First-principles data

- ordered Mg0.25Zn0.75Se in P-43m, no. 215, Cu atom occupying a Mg lattice site, an ordered alloy: DD-RSH-CAM (remark: this charge state isn't settled) d_min(Cu–Se), q = +1 2.43 Å, Cu off-site displacement, q = +1 0.10 Å, d_min(Cu–Se), q = 0 2.47 Å, Cu off-site displacement, q = 0 0.00 Å, d_min(Cu–Se), q = -1 2.45 Å, Cu off-site displacement, q = -1 0.01 Å